Simulation summary

compound, space group, case, theory, "distance from the V atom to its nearest neighbour, Ge (charge -1) [Å]", displacement of the V atom from the lattice site (charge -1) [Å]
zinc-blende GeSi, F-43m, "vanadium (V, which isn't a vacancy) on Si's site", DD-RSH-CAM, 2.45, 0.13